At the DFT-r2SCAN level, the (01-12) surface of CrSi2N4 (R3m) (remark: may be polar) shows a surface energy of 2.68 J/m2.
According to DFT-r2SCAN, MgZnSiO<sub>4</sub> (Pnma, No. 62) has a volume of 10.4 Å³/atom.
According to DFT-r2SCAN, the point defect V<sub>Se</sub><sup>×</sup> in TlGdSe<sub>2</sub> (Fd-3m, No. 227) (μ_Se at the Se-rich limit) has a formation energy of 4.06 eV.
According to DFT-r2SCAN, (NH<sub>4</sub>)<sub>6</sub>Tl<sub>3</sub>Mg<sub>8</sub>OsF<sub>27</sub>(0001) (R-3, No. 148) (remark: may be polar) has a surface energy of 0.92 J/m2.
At the DFT-HSE06 level, V2O5 (Pnma) shows a calculated band gap of 3.18 eV. In the lab, V2O5 (Pmmn) shows a band gap of 2.24 eV (single crystal).
According to DFT-r2SCAN, Ba<sub>3</sub>InN (Pm-3m, No. 221) has a bulk modulus of 31 GPa.
According to DFT-r2SCAN, Ni<sub>2</sub>ZnSi<sub>3</sub> (R3m, No. 160) has a net magnetic moment of 0.00 μB/atom.
At the r²SCAN+rVV10 level, Be<sub>7</sub>O<sub>6</sub>S(41-50) (R3, No. 146) shows a semilocal ionisation energy of 7.01 eV and a semilocal electron affinity of 1.20 eV.
At the DFT-HSE06 level, barium hexafluoroiridate(IV) (R-3, No. 148) shows a calculated band gap of 2.15 eV.
At the a learned potential, on a structure that the potential relaxed and DFT didn't level, Ta<sub>22</sub>CuSe<sub>4</sub> (C222, No. 21) shows a volume by a learned potential, on a structure that it relaxed and DFT didn't of 18.16 Å³ per atom, a formation energy by a learned potential, on a structure that it relaxed and DFT didn't of -0.193 eV per atom and an energy above rivals by a learned potential, on a structure that it relaxed and DFT didn't of 52 meV per atom.
At the DFT-r2SCAN level, Sm18Si4As17 (R-3m) shows a shear modulus of 53 GPa and a Young's modulus of 130 GPa.
According to r²SCAN+rVV10, Mg4Te2SeS (I-42m) has a volume of 28.5 Å³/atom.
According to r²SCAN+rVV10, sodium tetrasilicate (P-1, No. 2) has a net magnetic moment of 0.00 μB/atom.
According to DFT-r2SCAN, NdMg<sub>2</sub>Ni<sub>9</sub> (R-3m, No. 166) has a volume of 13.3 Å³/atom.
At the DFT-r2SCAN level, VMoC (P3m1, No. 156) shows a volume of 11.6 Å³/atom.
At the r²SCAN+rVV10 level, magnesium antimonate (P-31m, No. 162) shows a density of 5.82 g/cm³ and a cohesive energy of 4.63 eV/atom. In experiments on MgSb2O6 (bystromite, P42/mnm), the density is 5.7 g/cm³.